intermetallic YPd2Al in P63/mmc was studied in PBEsol, where its intrinsic resistivity at 300 K equals 15.9 μΩ cm. Within r2SCAN, Y3InN in Pm-3m (+0.75% biaxial strain in the (001) plane) is found to have an intrinsic resistivity at 300 K of 25.7 μΩ cm.